First-principles data

With r2SCAN with HSE06 band edges, we obtain for Ga on Al's site in YAl3N4 [Cm] (an ordered alloy, on the 2a site with 4 N neighbours at a mean 1.96 Å, in the growth that favours it most, with chemical potentials relative to the elements of 0 eV for Ga and -1.96 eV for Al) (remark: a lower state may be missing; the host itself is unstable; the chemical potentials are unsure; not checked against measurements) a formation energy with Fermi level at valence band top (charge 0) of -0.21 eV, a formation energy with Fermi level at valence band top (charge -1) of 3.94 eV, a formation energy with Fermi level at valence band top (charge -2) of 7.38 eV and a formation energy with Fermi level in mid gap of -0.21 eV.

Calculations on CH3OH* → CH3O* + H* on Mo(111) with rev-vdW-DF2 yield a O-H distance in the transition state (breaking bond) of 1.31 Å, a magnitude of the transition state's imaginary frequency (rigid slab) of 1363 cm-1, a net Bader charge on the adsorbate in the transition state of -0.47 e and a zero-point correction to the forward barrier of -0.20 eV.

With HSE06-D3(BJ)//r2SCAN+rVV10, we obtain for the reaction OH* + aniline → NHPh* + H2O (surface group's replacement) on hydroxylated MgO(111) with 13.1 bridging OH groups nm⁻² (slab model with a 0.91 nm² lateral cell) (remark: not checked against measurements; the product isn't quite the equation's) a reaction energy (from the separated reactants to the separated products) of 0.77 eV and a reaction energy (from the separated reactants to the adsorbed products, before desorption) of 1.90 eV.

Calculations on interstitial Ta in monoclinic HfO2 [P21/c] (charge -1, atom: O with 3 Hf at 2.10 to 2.18 Å and 1 Ta at 2.20 Å, 2.2 Å from the defect) with PBEsol ΔSCF on r2SCAN geometries (remark: such values missed their lab check) yield a core-level O 1s binding-energy shift (relative to the same site in the perfect crystal) of 0.28 eV and a core-level O 1s binding-energy shift (relative to the mean over O's sites in the perfect crystal) of 0.04 eV.

Calculations on a complex of a N substitutional on O and an O vacancy (N_O–V_O) in B4 ZnO (charge -1, Cs symmetry, local vibrational mode: the 2nd highest of 3, mainly a stretch of Zn-N) with HSE06 at r2SCAN's lattice (remark: its lab check passed, but had no case like this) yield a harmonic wavenumber of 649 cm-1.

Calculations on Nb on C's site in 4H-SiC [P63mc] (4H polytype, quasi-cubic (k) C site, charge +1, Nb relaxed off the site) with r²SCAN yield a distance from Nb to Si (the 3 nearest Si among the neighbors of Nb and of its starting site) of 2.30 Å, a stretching force constant between Nb and Si (the 3 nearest Si among the neighbors of Nb and of its starting site) of 15.7 eV/Å², a distance from Nb to C (the nearest C among the neighbors of Nb and of its starting site) of 2.30 Å, a stretching force constant between Nb and C (the nearest C among the neighbors of Nb and of its starting site) of 8.5 eV/Å², a distance from Nb to Si (the 4th nearest Si among the neighbors of Nb and of its starting site) of 2.66 Å and a stretching force constant between Nb and Si (the 4th nearest Si among the neighbors of Nb and of its starting site) of 5.2 eV/Å².

Calculations on polar orthorhombic (Pca21) ZrO2 with Mg on 3.12% of the cation sites and compensating vacancies on 1.56% of the O sites ((111) film at -1% biaxial strain, one quasi-random Zr31MgO63 cell, single domain, axis 1 the long one and 3 along the polarization as counted from fluorite) with PBEsol (remark: not checked against measurements) yield a piezoelectric constant d33,f of a clamped film (along its normal) of -2.70 pm/V.

Calculations on a bilayer of MoSSe (S-Mo-Se from the bottom) on WSe2 midway between AbA BcB and AbA CaC stacking (sites lettered from the bottom, anions in capitals, strained to a common lattice) with r2SCAN+rVV10 (remark: not checked against measurements) yield an energy relative to AbA BcB stacking of 18.81 meV per unit cell, an interlayer spacing between the facing atomic planes of 3.269 Å and an electrostatic potential step (vacuum above minus below) of 623.3 mV.

Calculations on a Zn atom (bonded to 4 O; 3.23 Å from the defect) at interstitial H (charge +1; as a hydroxyl; nearest metals In at 2.6 Å, In at 2.6 Å, Ga at 2.7 Å, In at 3.1 Å and Zn at 3.2 Å) in amorphous In-Ga-Zn-O (In:Ga:Zn = 10:1:1) with HSE06 on r2SCAN geometries (remark: such values missed their lab check; a learned potential made the glass; the sign means little, as η is near 1) yield a quadrupole coupling C_Q of ⁶⁷Zn of 17.3 MHz.

With B2GP-PLYP-D3(BJ)//ωB97X-D3(BJ), we obtain for the production of CH2⁻ plus CHF2 by dissociative attachment of a free electron to vapor-phase CHF2CH2 (parent molecule: 2,2-difluoroethyl radical) (remark: not checked against measurements) a thermochemical threshold energy at 0 K of 3.76 eV.

With PBEsol, we obtain for antipolar orthorhombic (Pbca) HfO2 with Er on 6.25% of the cation sites and compensating vacancies on 1.56% of the O sites (stress-free, one quasi-random Hf30Er2O63 cell) (remark: not checked against measurements) an energy relative to the polar Pca21 phase of -10.9 meV per formula unit.

With r2SCAN+rVV10, we obtain for the reaction O-H* + HfCl4 → O-HfCl3* + HCl at a full inhibitor layer of butanethiol (bound by BuSH + OH* → C4H9S* + H2O; 3.1 per nm²), less one molecule per cell, on amorphous Ta2O5 surface with an OH density of 4.7 nm⁻² (1.27 nm² of surface per supercell) (remark: not checked against measurements; one patch of a glass that a learned potential made; the separated products may be too high; the slab has a lower form) a reaction energy (from the separated reactants to the separated products) of -0.70 eV.

Calculations on the formation of the CoCl(OH2)⁺/Cl⁻ ion pair in electron collisions with free CoCl2(OH2) molecules with CCSD(T)//ωB97X-D3(BJ) (remark: not checked against measurements) yield a thermochemical threshold energy at 0 K of 7.79 eV.

Calculations on the reaction N-H* + AlEt3 → N-AlEt2* + C2H6 (first ligand exchange) on β-Si3N4(0001) with 6.0 NH2 and 6.0 NH per nm² (1.50 nm² cell) with RPBE//r2SCAN+rVV10 (remark: r2SCAN+rVV10 missed its lab check on barriers) yield an activation barrier (from the adsorbed state) of 1.20 eV, a transition-state energy (relative to the separated reactants) of 0.95 eV and a reverse barrier (from the adsorbed products) of 1.46 eV.

Calculations on the gas-phase reaction SbH2(SMe) → SbH + MeSH with transition-state theory on PBE0-D3(BJ) (remark: not checked against measurements; the products need a change of spin) yield a log10 of the high-pressure rate constant in s⁻¹ (200 °C) of -3.0, a log10 of the high-pressure rate constant in s⁻¹ (300 °C) of -0.1 and a log10 of the high-pressure rate constant in s⁻¹ (400 °C) of 1.9.

With scalar-relativistic r2SCAN, we obtain for an isolated system of one neutral silicon atom and one neutral mercury atom (lowest-energy state found, ratio of the interatomic potential to the unscreened nuclear repulsion) (remark: not checked against measurements) a screening function (1.2 Å apart) of 0.00404, a screening function (1.3 Å apart) of 0.00283, a screening function (1.4 Å apart) of 0.00198, a screening function (1.5 Å apart) of 0.00136, a screening function (1.6 Å apart) of 0.000913 and a screening function (1.8 Å apart) of 0.000352.

With scalar-relativistic MP2, we obtain for an isolated system of one neutral carbon atom and one neutral scandium atom (lowest-energy state found, separate α and β spatial orbitals) (remark: unlike r2SCAN's) a net number of unpaired spins (0.15 Å apart) of 3 and a net number of unpaired spins (0.2 Å apart) of 1.

With r²SCAN, we obtain for a Ru substitutional on Mo (Ru_Mo) in Mo1 Si2 [No. 139] (remark: not checked against measurements; may not be converged with the cell's size) a solution energy (against bulk Ru and bulk Mo) of 0.54 eV.

Calculations on an O atom (bonded to 2 In, 1 Ga and 1 Zn at 1.89 to 2.24 Å) in melt-quenched amorphous InGaZnO4 (quench rate 3 K/ps) (sample 8, generated by quenching, no defect introduced) with r²SCAN (remark: such values missed their lab check; a learned potential made the glass) yield a quadrupole coupling C_Q of ¹⁷O of -1.95 MHz and a field-gradient asymmetry η of 0.81.

Calculations on the product complex of the gas-phase reaction Hf(CH3O)3Cp + HOSiH2OSiH2OH → Hf(OSiH2OSiH2OH)(CH3O)2Cp + CH3OH (singlet; second reactant: a molecular model of a pair of neighbouring silanols; surface modeled: silica) with ωB97M-V//ωB97X-D3(BJ) (remark: not checked against measurements) yield an enthalpy at 298 K relative to the separated reactants of -104.7 kJ/mol.

Calculations on the aqueous reaction H3PO4 + Zn(OH)(OSn(OH)3)(H2O)2 → Sn(OH)3(OP(O)(OH)2) + Zn(OH)2(H2O)2 (un-ionized molecules at 1 M in pure water, without explicit solvation) with ωB97M-V/SMD//B3LYP-D4 (remark: checked against only a few measurements) yield a Gibbs energy of reaction at 25 °C of -5.5 kJ/mol and an electronic energy of reaction of 14.5 kJ/mol.

With LC-ωPBE-D3(BJ)/SMD//B3LYP-D4, we obtain for the aqueous cleavage of the Si-O bond of Si(OH)F2-OSiH3 (a cluster model of SiO2) by HF2⁻ (6 further explicit waters, etchant at 1 mol/L, associative path) (remark: this method missed its lab check) a Gibbs energy of the fourth transition state relative to the separated reactants (Si-O breaks, 25 °C) of 15.3 kJ/mol and a Gibbs energy of the product complex relative to the separated reactants (25 °C) of -9.5 kJ/mol.

With harmonic transition-state theory on RPBE//rev-vdW-DF2, we obtain for the surface reaction MoO2(NH)Br(ads) + H(ads) → MoO2(NH)(ads) + HBr(ads) on Mo/N-terminated β-Mo2N(001) (remark: the program warned about an electronic state; only an estimate, as no saddle converged) a log10 of the forward rate constant in s⁻¹ (200 °C, per site at unit coverages) of -14.7, a log10 of the forward rate constant in s⁻¹ (300 °C, per site at unit coverages) of -9.5 and a log10 of the forward rate constant in s⁻¹ (400 °C, per site at unit coverages) of -5.9.

With transition-state theory on optB88-vdW//r2SCAN+rVV10, we obtain for methanethiol adsorbed on bare TiN(100) surface (1.16 nm² of surface per supercell) (remark: not checked against measurements) a Arrhenius activation energy of molecular desorption (250 °C) of 0.68 eV, a log10 of the rate constant of molecular desorption in s⁻¹ (150 °C) of 8.0, a log10 of the rate constant of molecular desorption in s⁻¹ (250 °C) of 9.6, a log10 of the rate constant of molecular desorption in s⁻¹ (350 °C) of 10.6 and a log10 of the rate constant of molecular desorption in s⁻¹ (450 °C) of 11.3.